DFT results

ωB97M-V//ωB97X-D3(BJ) gives O loss from AsO2⁺ to give AsO⁺ in the gas phase (remark: not checked against measurements) an E_diss at 0 K of 1.36 eV.
ωB97M-V//ωB97X-D3(BJ) predicts that the gas-phase dissociation Ta(SiMe3)F4⁻ → Ta(SiMe3)F3 + F⁻ (remark: not checked against measurements) has an E_diss at 0 K of 4.00 eV.
ωB97M-V//ωB97X-D3(BJ) gives the gas-phase dissociation SnH2(NHMe2)⁺ → SnH2⁺ (as loosely held pieces) + HNMe2 (remark: not checked against measurements) an E_diss at 0 K of 1.66 eV.
ωB97M-V//ωB97X-D3(BJ) gives the gas-phase dissociation BCl2(NHtBu)⁻ → BCl2 + NHtBu⁻ (remark: not checked against measurements; the ion is at best metastable; a dipole-bound anion wouldn't show in this basis) an E_diss at 0 K of 4.22 eV.
ωB97M-V//ωB97X-D3(BJ) predicts that the gas-phase dissociation Ir(MeCp)(C2H4)⁺ → Ir(MeCp)⁺ + C2H4 (remark: not checked against measurements) has an E_diss at 0 K of 2.47 eV.
ωB97M-V//ωB97X-D3(BJ) predicts that the gas-phase dissociation ZrCl3(NEtMe)⁺ → ZrCl2(NEtMe)⁺ (rearranged) + Cl (remark: not checked against measurements) has an E_diss at 0 K of 3.17 eV.
ωB97M-V//ωB97X-D3(BJ) gives the gas-phase dissociation PF4⁻ → PF3 + F⁻ (remark: not checked against measurements) an E_diss at 0 K of 2.09 eV.
ωB97M-V//ωB97X-D3(BJ) predicts that the gas-phase dissociation InH3(SMe2)⁺ (in loosely held pieces) → InH2(SMe2)⁺ + H (remark: not checked against measurements; DFT may falsely share the charge between the ion's pieces) has an E_diss at 0 K of 0.44 eV.
ωB97M-V//ωB97X-D3(BJ) predicts that the gas-phase dissociation TiCl3(OCH2CF3)⁺ (rearranged) → TiCl2(OCH2CF3) + Cl⁺ (remark: not checked against measurements) has an E_diss at 0 K of 6.03 eV.
ωB97M-V//ωB97X-D3(BJ) predicts that the gas-phase dissociation EtOH⁺ → OEt + H⁺ (parent molecule: ethanol) (remark: not checked against measurements; a structure keeps a stray imaginary mode) has an E_diss at 0 K of 7.60 eV.
ωB97M-V//ωB97X-D3(BJ) gives the gas-phase dissociation ZrMeF2⁺ → ZrMeF⁺ + F (remark: not checked against measurements) an E_diss at 0 K of 6.30 eV.
ωB97M-V//ωB97X-D3(BJ) gives the gas-phase dissociation Si(O)H(OH)⁺ → SiH(OH) + O⁺ (remark: not checked against measurements) an E_diss at 0 K of 9.55 eV.